{"compound": "antifluorite disodium oxide", "system": "neutral Na vacancy defect (Vac_Na), 48-atom cell, O-rich", "method": "rev-vdW-DF2", "remark": "doubtful: it includes the strain energy of another functional's geometry", "formation enthalpy [eV]": 0.33}
{"compound": "3R-molybdenum disulphide", "space_group": "R3m", "system": "2D slab, 2 layers", "method": "HSE06@PBE", "computed band-gap energy [eV]": 1.77}
{"compound": "Sn2Se3S", "system": "sheet", "method": "LDA", "computed band-gap energy [eV]": 0.66}
{"compound": "ReAg2Cl6", "space_group": "R-3", "system": "neutral Ag vacancy defect (Vac_Ag), 36-atom cell", "method": "rev-vdW-DF2", "M_tot per cell [μ_B]": 11, "largest atomic spin magnetic moment [μ_B]": 2.078}
{"compound": "C14 MgZn2(10-10) surface", "system": "4.5 Å film", "method": "r2SCAN", "average nearest-neighbor distance [Å]": 2.673, "slab thickness between the outermost nuclei [Å]": 3.050, "minimum atomic pair distance r_min [Å]": 2.472}
{"compound": "LiAgF2", "space_group": "R-3m", "system": "(10-10) surface, 5.1 Å film", "method": "PET-MAD-S 1.6 (machine-learned potential)", "surface energy per unit area [J m-2]": 0.46}
{"compound": "CaMgMn3O8", "space_group": "Cm", "method": "r2SCAN", "formation energy per atom [eV per atom]": -2.45}
{"compound": "titania (TiO2)", "system": "(110)-oriented slab, about 8 Å thick", "method": "PBE", "electron affinity [eV]": 4.37}